Computed values

Crystal & Space group & Theory & Volume [Å³/atom] \\
\hline
ordered CaZr$_{0.5}$Ti$_{0.5}$O$_{3}$ & P4/mmm & GGA-PBEsol & 12.6 \\